DFT results

compound  space group  case  theory  distance from the P atom to its nearest neighbour, Ga (charge +1) [Å]  distance from the P atom to its nearest neighbour, As (charge 0) [Å]  distance from the P atom to its nearest neighbour, Ga (charge -1) [Å]
Ga₇AlAs₈  F-43m  interstitial P atom (Pᵢ), chemically ordered alloy  DFT-HSE06  2.23  2.28  2.25